Computed values

ZnSnBiSb (Cc); PBEsol; mass per unit volume 6.614 g cm⁻³; average nearest-neighbor distance 2.687 angstrom; unit-cell parameter a 8.987 angstrom; b-axis lattice constant 8.992 angstrom; c-axis length 7.806 angstrom; cell angle beta (conventional cell) 124.9 °
tetragonal Ag4TiTe4 (I-42m, No. 121); HSE06; mass per unit volume 6.132 g cm⁻³; average nearest-neighbor distance 2.709 angstrom; unit-cell parameter a 6.492 angstrom; c-axis length 12.72 angstrom; average distance from Ag to its 4 nearest neighbors 2.794 angstrom
Cu4SiGeSe6 (Cm); HSE06; mass per unit volume 5.351 g cm⁻³; average nearest-neighbor distance 2.342 angstrom; unit-cell parameter a 6.803 angstrom; b-axis lattice constant 11.71 angstrom; c-axis length 6.454 angstrom; cell angle beta (conventional cell) 90.25 °
orthorhombic MnCu2Ge (Cmcm, No. 63); r²SCAN (remark: doubtful); mass per unit volume 8.059 g cm⁻³; b-axis lattice constant 9.570 angstrom; average distance from Mn to its 12 nearest neighbors 2.658 angstrom
tetragonal Ti2Ni5Pd (I4/mmm, No. 139); r²SCAN; mass per unit volume 8.541 g cm⁻³; average nearest-neighbor distance 2.569 angstrom; unit-cell parameter a 5.161 angstrom; c-axis length 7.236 angstrom; average distance from Pd to its 12 nearest neighbors 2.573 angstrom; average distance from Ni to its 12 nearest neighbors 2.573 angstrom
monoclinic ZrSnGe2Si4O16 (Cm, No. 8); r²SCAN; mass per unit volume 5.383 g cm⁻³; average nearest-neighbor distance 1.831 angstrom; unit-cell parameter a 8.751 angstrom; b-axis lattice constant 5.716 angstrom; c-axis length 9.935 angstrom; cell angle beta (conventional cell) 116.1 °
Fe3CoPdNi (Pm); PBEsol; mass per unit volume 9.349 g cm⁻³; average nearest-neighbor distance 2.482 angstrom; average distance from Pd to its 12 nearest neighbors 2.566 angstrom
monoclinic ordered Na0.5Li0.5N3 (P2/m, No. 10); r²SCAN; mass per unit volume 1.948 g cm⁻³; average nearest-neighbor distance 1.460 angstrom; average distance from Li to its 6 nearest neighbors 2.290 angstrom; average distance from Na to its 6 nearest neighbors 2.422 angstrom
Y4Sn3Si5 (C2); PBEsol; mass per unit volume 5.281 g cm⁻³; average nearest-neighbor distance 2.635 angstrom; unit-cell parameter a 5.592 angstrom; b-axis lattice constant 17.19 angstrom; c-axis length 5.575 angstrom; cell angle beta (conventional cell) 90.89 °
MgZnSiGeP4 (I-4); PBEsol; mass per unit volume 3.217 g cm⁻³; average nearest-neighbor distance 2.313 angstrom; unit-cell parameter a 5.528 angstrom; c-axis length 10.62 angstrom; average distance from Si to its 4 nearest neighbors 2.260 angstrom; average distance from Ge to its 4 nearest neighbors 2.326 angstrom
orthorhombic YLu2AlLa12O4 (Pmm2, No. 25); r²SCAN; mass per unit volume 6.705 g cm⁻³; average nearest-neighbor distance 2.770 angstrom; unit-cell parameter a 5.122 angstrom; b-axis lattice constant 7.283 angstrom; c-axis length 14.58 angstrom; average distance from Y to its 12 nearest neighbors 3.662 angstrom
monoclinic Lu4Te3S3O (C2, No. 5); r²SCAN; mass per unit volume 7.303 g cm⁻³; average nearest-neighbor distance 2.564 angstrom; unit-cell parameter a 6.432 angstrom; b-axis lattice constant 13.60 angstrom; c-axis length 6.374 angstrom; cell angle beta (conventional cell) 103.0 °
monoclinic ordered Ga0.4Al0.6P0.2Sb0.3As0.5 (C2, No. 5); HSE06; mass per unit volume 4.287 g cm⁻³; average nearest-neighbor distance 2.470 angstrom; unit-cell parameter a 5.775 angstrom; b-axis lattice constant 28.85 angstrom; c-axis length 5.777 angstrom; cell angle beta (conventional cell) 90.03 °
monoclinic HfTe2Cl2 (C2/m, No. 12); r2SCAN+D3(BJ); mass per unit volume 6.108 g cm⁻³; average nearest-neighbor distance 2.606 angstrom; unit-cell parameter a 6.590 angstrom; b-axis lattice constant 12.74 angstrom; c-axis length 7.259 angstrom; cell angle beta (conventional cell) 115.8 °
orthorhombic Al5NP4 (Imm2, No. 44); r²SCAN; mass per unit volume 2.515 g cm⁻³; average nearest-neighbor distance 2.184 angstrom; unit-cell parameter a 3.703 angstrom; b-axis lattice constant 18.75 angstrom; c-axis length 5.189 angstrom; average distance between each Al atom and its closest neighbour 2.118 angstrom
Zr2AgAuZn4 (Amm2); r²SCAN; mass per unit volume 9.167 g cm⁻³; average nearest-neighbor distance 2.731 angstrom; average distance from Au to its 12 nearest neighbors 2.889 angstrom; average distance from Ag to its 12 nearest neighbors 2.885 angstrom
orthorhombic Hf3ZrMn2GaSb2 (Amm2, No. 38); PBEsol (remark: not the ground state); mass per unit volume 9.777 g cm⁻³; average nearest-neighbor distance 2.723 angstrom; unit-cell parameter a 3.756 angstrom; b-axis lattice constant 12.73 angstrom; c-axis length 7.460 angstrom; average distance from Zr to its 11 nearest neighbors 3.105 angstrom
Sr4MoWO8 (Cmmm); r²SCAN; mass per unit volume 6.267 g cm⁻³; average nearest-neighbor distance 2.125 angstrom; unit-cell parameter a 5.612 angstrom; b-axis lattice constant 12.77 angstrom; c-axis length 5.606 angstrom; average distance from Mo to its 6 nearest neighbors 2.061 angstrom
monoclinic Hf2ZrN (C2/m, No. 12); r²SCAN; mass per unit volume 10.91 g cm⁻³; average nearest-neighbor distance 2.232 angstrom; average distance from Zr to its 2 nearest neighbors 2.310 angstrom
orthorhombic TaV3Cu2 (Amm2, No. 38); r²SCAN; mass per unit volume 9.405 g cm⁻³; average nearest-neighbor distance 2.573 angstrom; unit-cell parameter a 3.286 angstrom; b-axis lattice constant 3.959 angstrom; c-axis length 12.51 angstrom; average distance from V to its 14 nearest neighbors 2.784 angstrom
monoclinic CdTaNbO6 (Cm, No. 8); r²SCAN; mass per unit volume 6.631 g cm⁻³; average nearest-neighbor distance 1.910 angstrom; unit-cell parameter a 9.996 angstrom; b-axis lattice constant 3.795 angstrom; c-axis length 7.063 angstrom; cell angle beta (conventional cell) 115.6 °
orthorhombic CsUHfTe5 (Pmma, No. 51); PBEsol; mass per unit volume 7.476 g cm⁻³; average nearest-neighbor distance 3.068 angstrom; unit-cell parameter a 6.188 angstrom; b-axis lattice constant 8.284 angstrom; c-axis length 10.29 angstrom; average distance from Hf to its 8 nearest neighbors 2.930 angstrom
cubic Ti4FeRu3Al8 (P-43m, No. 215); HSE06; mass per unit volume 5.729 g cm⁻³; average nearest-neighbor distance 2.602 angstrom; unit-cell parameter a 6.056 angstrom; average distance from Ru to its 8 nearest neighbors 2.634 angstrom; average distance from Fe to its 8 nearest neighbors 2.589 angstrom
monoclinic Sr2CaYMg8Pt4 (Cm, No. 8); r²SCAN; mass per unit volume 5.682 g cm⁻³; average nearest-neighbor distance 2.811 angstrom; unit-cell parameter a 8.515 angstrom; b-axis lattice constant 16.43 angstrom; c-axis length 5.752 angstrom; cell angle beta (conventional cell) 111.7 °
orthorhombic Ti6Ag5Au3 (Amm2, No. 38); PBEsol; mass per unit volume 10.24 g cm⁻³; average nearest-neighbor distance 2.745 angstrom; unit-cell parameter a 4.696 angstrom; b-axis lattice constant 4.696 angstrom; c-axis length 20.84 angstrom; average distance from Au to its 10 nearest neighbors 2.810 angstrom
Sc4CuAg5 (Cmmm); r²SCAN; mass per unit volume 6.984 g cm⁻³; average nearest-neighbor distance 2.883 angstrom; unit-cell parameter a 4.899 angstrom; b-axis lattice constant 15.51 angstrom; c-axis length 4.898 angstrom; average distance from Ag to its 14 nearest neighbors 3.082 angstrom
monoclinic Ga2TeSe4 (C2/m, No. 12); r2SCAN+D3(BJ); mass per unit volume 5.258 g cm⁻³; average nearest-neighbor distance 2.450 angstrom; unit-cell parameter a 12.44 angstrom; b-axis lattice constant 3.885 angstrom; c-axis length 9.390 angstrom; cell angle beta (conventional cell) 125.8 °
orthorhombic ordered Mg2Si0.5Ge0.5O4 (Pmc21, No. 26); r²SCAN; mass per unit volume 3.663 g cm⁻³; average nearest-neighbor distance 1.797 angstrom; unit-cell parameter a 5.986 angstrom; b-axis lattice constant 4.829 angstrom; c-axis length 10.22 angstrom; average distance from Si to its 4 nearest neighbors 1.645 angstrom
rhombohedral YTi3O6 (R3, No. 146); PBEsol; mass per unit volume 4.940 g cm⁻³; average nearest-neighbor distance 2.007 angstrom; unit-cell parameter a 5.228 angstrom; c-axis length 14.00 angstrom; average distance from Ti to its 6 nearest neighbors 2.040 angstrom; average distance from Y to its 6 nearest neighbors 2.254 angstrom
hexagonal SrCaNiSi3 (P-62m, No. 189); r²SCAN; mass per unit volume 3.624 g cm⁻³; average nearest-neighbor distance 2.617 angstrom; unit-cell parameter a 10.65 angstrom; c-axis length 3.786 angstrom; average distance from Ca to its 9 nearest neighbors 3.134 angstrom; average distance from Sr to its 9 nearest neighbors 3.375 angstrom
Nb4SnAuC2 (C2/m); r²SCAN; mass per unit volume 9.565 g cm⁻³; average nearest-neighbor distance 2.371 angstrom; unit-cell parameter a 28.74 angstrom; b-axis lattice constant 3.185 angstrom; c-axis length 5.493 angstrom; cell angle beta (conventional cell) 100.8 °
monoclinic ordered CuInSe1.5S0.5 (C2, No. 5); r²SCAN; mass per unit volume 5.484 g cm⁻³; average nearest-neighbor distance 2.395 angstrom; unit-cell parameter a 12.88 angstrom; b-axis lattice constant 5.729 angstrom; c-axis length 5.734 angstrom; cell angle beta (conventional cell) 116.4 °